First-principles data

MACE-MPA-0 (machine-learned potential) gives YNi3Au2 in P6/mmm (remark: without LO-TO splitting) a highest-frequency Γ mode without LO–TO splitting of 233 cm^-1. rMS-RPBEl gives intermetallic TiNb6Ga in Amm2, #38 (remark: doubtful: it includes the strain energy of another functional's geometry) a ΔHf of -0.10 eV atom⁻¹. PBEsol0 predicts that isokite (CaMgPO4F) has a calculated smallest valence-to-conduction band gap at the same k-point of 8.470 eV. optB86b-vdW predicts that PbHgSSe in P3m1, #156 has a hole conductivity effective mass (directional harmonic mean) of 0.570 m_e.